Computed values

Formula; Theory; Shortest Si-Si distance [Å]
Σ3 (111)[1-10] symmetric tilt grain boundary in diamond-cubic Si; r2SCAN; 2.36